{"compound": "Co37Fe44Nb12Si7 glass", "method": "r²SCAN", "remark": "a learned potential made the glass; some cells are partly ordered", "mass density [g cm⁻³]": 8.03}
{"compound": "amorphous Ta0.87Ba0.13O2.305", "method": "r2SCAN+rVV10", "remark": "a learned potential made the glass", "mass density [g cm⁻³]": 7.471, "elastic modulus [GPa]": 90.850, "avg. CN of cations": 6.094, "average nearest-neighbor bond length [Å]": 2.117, "ΔE_f [eV atom⁻¹]": -3.094}